DFT results

formula	system	theory	remark	result
adsorbed CH₂CHC on Si–Ti-terminated C54-TiSi₂(131) (lattice constants ordered a < b < c)	-	optB88-vdW//rev-vdW-DF2	the same calculation in rev-vdW-DF2 missed its lab check	ΔE_form (ref. CH₄(g) and H₂(g)) 2.50 eV
Mo₂N(001) slab (β phase, Mo/N termination) with CH adsorbed	-	rev-vdW-DF2	this method missed its lab check	ΔE_form (ref. CH₄(g) and H₂(g)) 0.33 eV
nitrogen vacancy (V_N) in the vicinity of the Al₂O₃/Al₀.₂₅Ga₀.₇₅N(0001) interface	4.0 Å into the Al0.25Ga0.75N from interface 1, the Ga face, (0001), of Al0.25Ga0.75N against Al2O3, at a site bonded to 2 Al + 2 Ga, Fermi level at the VBM of Al0.25Ga0.75N, against N2 molecules	HSE06	one site in one model; not checked against measurements	formation energy of the +3 charge state 0.51 eV; formation energy of the +2 charge state 1.12 eV; formation energy of the +1 charge state 1.72 eV; formation energy of the 0 charge state 5.04 eV; formation energy of the -1 charge state 8.60 eV
CH₃N(CH₂)CHCHN(CH₂)CH₃ adsorbed at the Ni-terminated (100) face of δ-Ni₂Si, with axes b < a < c	-	rev-vdW-DF2	this method missed its lab check	formation energy w.r.t. CH₄(g) + NH₃(g) + H₂(g) 5.12 eV
Mo(CO) adsorbed on Mo(321)	-	r2SCAN+rVV10//rev-vdW-DF2	the same calculation in rev-vdW-DF2 missed its lab check	formation energy referenced to solid Mo and gas-phase CH₄, H₂O and H₂ 0.89 eV
CH₃C(CH₂)O(ads) on TiN(100) with N/Ti termination	-	RPBE//rev-vdW-DF2	the same calculation in rev-vdW-DF2 missed its lab check	formation energy w.r.t. CH₄(g) + H₂O(g) + H₂(g) 2.96 eV
Ni(EtCp) adsorbed on Si-terminated NiSi2(111)	-	rev-vdW-DF2	this method missed its lab check	formation energy referenced to solid Ni and gas-phase CH₄ and H₂ 5.55 eV
interstitial O in amorphous InGaZnO4 of low density (4.75 g/cm³)	at a site where it rests at charge 0 as a peroxide ion, with O bonded to Zn at 1.96 Å, Ga at 2.13 Å, and O bonded to Zn at 2.02 Å, In at 2.16 Å, Fermi level at the conduction band minimum, against ½O2	HSE06	a learned potential made the glass; not checked against measurements, and a related check on crystals missed; one site in one model	energy required to form the defect in charge state 0 0.89 eV; energy required to form the defect in charge state -2 -1.02 eV
Al(N(CH₃)₂)(CH₃) adsorbed on Al-terminated Al₃Ta(110)	-	optB88-vdW//rev-vdW-DF2	the same calculation in rev-vdW-DF2 missed its lab check	formation energy referenced to solid Al and gas-phase CH₄, NH₃ and H₂ 0.54 eV
interstitial molecular N₂ in amorphous In-Ga-Zn-O with In:Ga:Zn of 1:1:2	EF = EC, N₂ gas reference, site bordering a void, molecular N₂ for q = 0, one N without metal bonds, the other with N–Zn bond length 2.31 Å	HSE06 (relaxed in HSE06)	a learned potential made the glass; not checked against measurements; without dispersion; one site in one model	energy required to form the defect in charge state 0 0.87 eV
F_i defect in amorphous In-Ga-Zn oxide, cation ratio In:Ga:Zn = 1:3:6	fluoride site at q = -1, F–Zn bond lengths 2.00, 2.19 and 2.26 Å, EF at the CBM, referenced to ½F₂	HSE06	a learned potential made the glass; not checked against measurements; one site in one model	energy required to form the defect in charge state -1 -3.27 eV
O-site Cl dopant in amorphous InGaZnO (In/Ga/Zn = 2/2/1)	O site, d(O–Ga) = 1.83, 1.87 Å and d(O–In) = 2.19 Å in the pristine structure, EF = E_CBM, chemical potentials from ½Cl₂ and ½O₂	HSE06	a learned potential made the glass; not checked against measurements; one site in one model	energy required to form the defect in charge state +1 3.05 eV; energy required to form the defect in charge state -1 3.59 eV
adsorbed CH₃CH(CH₃)NC(CH₃)N on Al-terminated θ-CuAl₂(001)	-	optB88-vdW//rev-vdW-DF2	the same calculation in rev-vdW-DF2 missed its lab check	formation energy w.r.t. CH₄(g) + NH₃(g) + H₂(g) 2.24 eV
CHNC(ads) on the mixed Sc–Si termination of ScSi(010) (unit cell edges c < a < b)	-	RPBE//rev-vdW-DF2	the same calculation in rev-vdW-DF2 missed its lab check; the program warned about an electronic state	formation energy w.r.t. CH₄(g) + NH₃(g) + H₂(g) 4.39 eV
atomic Si adsorbed on Ni/Si-terminated NiSi(111) precovered with 2.6 Si per nm²	cell cross-section 1.54 nm^2	rev-vdW-DF2	this method missed its lab check on clean surfaces	ΔE_form (ref. SiH₄(g) and H₂(g)) 0.14 eV
cyclo[C(CHCH2)CH(O)CHCHCHCH] adsorbed on Ru(10-15)	-	RPBE//rev-vdW-DF2	the same calculation in rev-vdW-DF2 missed its lab check	formation energy w.r.t. CH₄(g) + H₂O(g) + H₂(g) 9.06 eV
cyclic adsorbate cyclo[C(CH₂CH₃)CH₂CH₂CH₂CH₂] on a Co(0001) slab	-	optB88-vdW//rev-vdW-DF2	the same calculation in rev-vdW-DF2 missed its lab check	ΔE_form (ref. CH₄(g) and H₂(g)) 4.97 eV
oxygen vacancy (V_O) close to the interface between amorphous Al₂O₃ and amorphous InGa₃Zn₂O₈	distance to interface 1 = 6.3 Å, in a-InGa₃Zn₂O₈, neighbors 1 × Ga, 2 × In, 1 × Zn, EF − E_VBM(a-InGa₃Zn₂O₈) = 0, μ from the O₂ molecule	HSE06	one site in one model; not checked against measurements	formation energy of the 0 charge state 3.30 eV
Al(CH3CH(CH2)CH3)(EtCp) adsorbed on Al/Co-terminated CoAl(110)	-	rev-vdW-DF2	this method missed its lab check; the program warned about an electronic state	formation energy referenced to solid Al and gas-phase CH₄ and H₂ 6.41 eV
Sc(CH₃C(CH₂)CH₃)Cl₂ adsorbate on the (Al,Sc)-terminated Al₃Sc(111) slab	-	rev-vdW-DF2	this method missed its lab check	formation energy referenced to solid Sc and gas-phase CH₄, HCl and H₂ -2.65 eV
CH₃NC(CH₃)NCH(ads) on RhAl(110) with Al/Rh termination	-	RPBE//rev-vdW-DF2	the same calculation in rev-vdW-DF2 missed its lab check	formation energy w.r.t. CH₄(g) + NH₃(g) + H₂(g) 6.16 eV
oxygen vacancy (V_O) close to the interface between amorphous Al₂O₃ and amorphous InGaZnO₄	distance to interface 2 = 6.6 Å, in a-InGaZnO₄, neighbors 2 × Ga, 1 × In, 1 × Zn, EF − E_VBM(a-InGaZnO₄) = 0, μ from the O₂ molecule	r²SCAN	one site in one model; includes a wider rearrangement of the stack; not converged with the cell's size; not checked against measurements	formation energy of the +1 charge state 1.93 eV; formation energy of the 0 charge state 3.33 eV
CH₃CH(CH₂)CH₃(ads) on NiAl(110) with Al/Ni termination	-	optB88-vdW//rev-vdW-DF2	the same calculation in rev-vdW-DF2 missed its lab check	ΔE_form (ref. CH₄(g) and H₂(g)) 2.52 eV
CH2C adsorbed on Al-terminated Al3Ti(110)	-	optB88-vdW//rev-vdW-DF2	the same calculation in rev-vdW-DF2 missed its lab check	ΔE_form (ref. CH₄(g) and H₂(g)) 2.23 eV